DFT results

With HSE06+D3(BJ), we obtain for ordered GaTe0.125Se0.875 (space group P3m1, no. 156) (-1.5% [11-20] uniaxial strain) a computed direct gap Eg,dir of 1.388 eV.
With mBJ, we obtain for ordered Sc0.25In0.25Ga0.5N (space group Cm, no. 8) a computed direct gap Eg,dir of 2.817 eV.
With r²SCAN, we obtain for SrCaAg4S4 (space group C2/m) (on the lattice of BaCaAg4S4) a computed direct gap Eg,dir of 1.172 eV.
With HSE12s, we obtain for LiTaPtCd (space group F-43m, no. 216) a computed direct gap Eg,dir of 1.511 eV.